Formula	Space group	Case	Theory	Remark	RPBE activation energy for CO dissociation from the gas phase [eV]	RPBE activation energy for CO* dissociation [eV]	Transition-state energy E$_{TS}$ for dissociative adsorption of CO with the RPBE functional [eV]
NiSmSb$_2$	P4/nmm	(001) surface	RPBE	on the Sm side of (001), nearest to Sb and Sm	1.59	2.26	1.59